DFT results

r²SCAN predicts that La<sub>4</sub>CuAl<sub>3</sub> (space group #123) has an ε<sub>1</sub> at 633 nm of -4.1 and an imaginary part of the dielectric function at 633 nm of 27.

r²SCAN predicts that Sc3N2S (space group P63/mmc) has an ε<sub>1</sub> at 633 nm of -1.4 and an imaginary part of the dielectric function at 633 nm of 4.0.

r²SCAN predicts that Zn<sub>2</sub>Al<sub>7</sub> (space group #162) has an ε<sub>1</sub> at 633 nm of -45 and an imaginary part of the dielectric function at 633 nm of 33.

r²SCAN gives Cu5Ge2 (space group Cmcm) an ε<sub>1</sub> at 633 nm of -16 and an imaginary part of the dielectric function at 633 nm of 7.8.

r²SCAN predicts that CaZn11Ga (space group C2/m) has an ε<sub>1</sub> at 633 nm of -23 and an imaginary part of the dielectric function at 633 nm of 38.

r²SCAN gives Sr<sub>2</sub>CaZn<sub>9</sub> (space group #166) an ε<sub>1</sub> at 633 nm of -17 and an imaginary part of the dielectric function at 633 nm of 11.

r²SCAN predicts that Y5PdIn2 (space group Pbam) has an ε<sub>1</sub> at 633 nm of -4.8 and an imaginary part of the dielectric function at 633 nm of 14.

r2SCAN+rVV10 gives La4SiAsSe2 (space group P2/m) an ε<sub>1</sub> at 633 nm of 5.4 and an imaginary part of the dielectric function at 633 nm of 5.8.

r²SCAN gives ordered Ba<sub>0.25</sub>Sr<sub>0.75</sub>Al<sub>2</sub> (space group #156) an ε<sub>1</sub> at 633 nm of -5.4 and an imaginary part of the dielectric function at 633 nm of 15.

r2SCAN+rVV10 gives SrCaNi<sub>3</sub> (space group #156) an ε<sub>1</sub> at 633 nm of -5.6 and an imaginary part of the dielectric function at 633 nm of 8.9.

r²SCAN gives LaSeS (space group #129) an ε<sub>1</sub> at 633 nm of 1.0 and an imaginary part of the dielectric function at 633 nm of 0.91.

r²SCAN predicts that YPd<sub>3</sub>Zn<sub>2</sub> (space group #194) has an ε<sub>1</sub> at 633 nm of -4.8 and an imaginary part of the dielectric function at 633 nm of 8.1.

r²SCAN gives Ti<sub>5</sub>RhGa<sub>6</sub> (space group #71) an ε<sub>1</sub> at 633 nm of -1.0 and an imaginary part of the dielectric function at 633 nm of 20.

r²SCAN gives Gd<sub>2</sub>InGe<sub>2</sub> (space group #127) an ε<sub>1</sub> at 633 nm of 6.1 and an imaginary part of the dielectric function at 633 nm of 19.

r²SCAN gives beta-Mn-type Mo<sub>3</sub>Re<sub>2</sub>C an ε<sub>1</sub> at 633 nm of -1.1 and an imaginary part of the dielectric function at 633 nm of 33.

r²SCAN predicts that Ca4AuN2 (space group Cmcm) has an ε<sub>1</sub> at 633 nm of 6.5 and an imaginary part of the dielectric function at 633 nm of 6.2.